Compound	Symmetry	System	Theory	Remark	Result
bare, unpassivated (0001) surface of the α polymorph of Al2O3	-	surface Al atom (bonded to 3 O, and to O of the adsorbate; 0.1 Å above the adsorbate-free surface's top heavy atom; one of 3 alike) beside intact adsorbed W(CO)6, coverage 0.73 per nm²	r²SCAN on r²SCAN+rVV10 geometries	-	net Bader charge of the aluminum atom in the ground state 2.47 e; q_Bader(Al) with the core hole (hole charge included) 2.94 e
clean RuAl(110)	-	surface Al atom (bonded to 6 Ru and 3 Al, and to 2 C and Cr of the adsorbate; 0.1 Å below the adsorbate-free surface's top heavy atom; one of 2 alike) beside intact adsorbed Cr(CO)6, coverage 1.00 per nm²	r²SCAN on r²SCAN+rVV10 geometries	at best metastable, as a reacted form is lower	net Bader charge of the aluminum atom in the ground state 2.07 e; q_Bader(Al) with the core hole (hole charge included) 0.81 e
wurtzite AlN	P63mc	O on N's site, charge -1, atom: Al with 1 O at 1.74 Å and 3 N at 1.87 to 1.89 Å, 1.7 Å from the defect	r2SCAN	-	net Bader charge on Al in the ground state 2.41 e; change in Al Bader charge relative to the perfect crystal 0.01 e